DFT results

Formula, Space group, Functional, Result
C16H14CoN4O2S2, P-1, r²SCAN+rVV10, largest on-site spin moment (sphere-integrated) 2.47 μ_B
O9Os3Y, P21/m, r2SCAN meta-GGA, largest on-site spin moment (sphere-integrated) 0.96 μ_B; energy of the lowest competing magnetic order relative to the lowest altermagnetic order -10 meV per magnetic atom
Na2Ni2PaS4, C2/m, r2SCAN meta-GGA, largest on-site spin moment (sphere-integrated) 0.30 μ_B
SnVY, P4/nmm, r2SCAN meta-GGA, largest on-site spin moment (sphere-integrated) 2.20 μ_B
Hf2In3Ti3, Immm, r2SCAN meta-GGA, largest on-site spin moment (sphere-integrated) 1.02 μ_B
MnPtRh3, P21/m, r2SCAN meta-GGA, largest on-site spin moment (sphere-integrated) 3.77 μ_B
Zr2Co3Ru, P63/mmc, r2SCAN meta-GGA, largest on-site spin moment (sphere-integrated) 1.54 μ_B
MnS4Ti, P2/m, r²SCAN+rVV10, largest on-site spin moment (sphere-integrated) 2.92 μ_B